compound, symmetry, method, lowest ω_opt(Γ) (< 0 if imaginary) [cm⁻¹]
CoCuLaP2, #119, PBEsol, 95.63
AuPd6Sb2, #12, PET-OMat-S (machine-learned potential), 32.36
CoCuSn4, #123, PET-OMat-S (machine-learned potential), 46.03
AgNi2Sn, #40, PBEsol, 45.96
C2HfTa2, #71, PBEsol, 122.2
Rh2Sn3, #194, PBEsol, 63.02
FeHf5Mn4, #123, SevenNet-0 (machine-learned potential), 16.49
TiV2Ir, F-43m, PET-OMat-S (machine-learned potential), 206.2
As4CdIn4Se, #160, PBEsol, 28.73
As2BaIr, #63, PBEsol, 64.73
AgAu3Sn2, #63, PET-MAD-S 1.6 (machine-learned potential), 35.84
FeInTi2, #123, SevenNet-0 (machine-learned potential), 84.34
SrMgPdGe2, I-4m2, PBEsol, 87.52
GeNbNi, #139, PBEsol, 121.1
Mg3N3W, #63, PBEsol, 106.8
HfTiMoCo, F-43m, MACE-MPA-0 (machine-learned potential), 128.8
C2La2O, #15, SevenNet-l3i5 (machine-learned potential), 77.32
CaFeGe2O6, #15, PBEsol, 86.39
FGeSr, #166, PET-MAD-S 1.6 (machine-learned potential), 89.65
Ge4SSe4Sn, #160, PET-OMAD-S (machine-learned potential), 43.83
TiSi2C3, P3m1, PBEsol, 128.5
GeLaRh, #194, PBEsol, 62.41
Ca5SrZn6, #65, PET-OMat-S (machine-learned potential), 48.41
Al2In3P3Sb2, #160, PBEsol, 28.45